DFT results

1. Au₃CuMg₂ in Cmmm, #65: PET-MAD-S 1.6 (machine-learned potential) volume per atom 16.5 Å³/atom
2. Y2GeSb in Cmcm: r²SCAN+SOC volume per atom 26.4 Å³/atom